Simulation summary

Formula, Space group, Functional, Volume per atom [Å³ per atom]
Ag4Se, I4/m, r2SCAN+rVV10, 17.9
DyNiPtO4, P4/mmm, r2SCAN+U, 12.7